First-principles data

Crystal; Space group; System; Functional; Remark; Result
In2GaAlS6; R3, #146; neutral Al_{In} (site 2 of 2), 30 atoms/cell; PBE0@PBE; doubtful; "computed widest gap near the Fermi level 2.698 eV; computed gap between filled and empty levels 2.698 eV"
SnSi5; P3m1; (11-20) surface, 6.0 Å film, hydrogen-capped; DFT-HSE06; -; electron affinity 3.12 eV